Ru(EtCp)(dmpd) adsorbed on Ru(10-15) precovered with 5.9 NH per nm², 1.69 nm² cell, dmpd: 2,4-dimethylpentadienyl / rev-vdW-DF2 (remark: the layer rearranges into a higher form than its reference, and a lower one may exist; the search may have missed a lower arrangement of the layer) / shortest Ru-Ru bond length at the adsorbate/surface interface: 2.48 Å / minimum adsorbate–surface C–Ru distance: 2.15 Å / minimum adsorbate–surface H–Ru distance: 1.95 Å / longest C–C bond in the adsorbed species: 1.54 Å / maximum Ru-C bond length within the adsorbate: 2.26 Å / d(C–H) in the adsorbate: 1.17 Å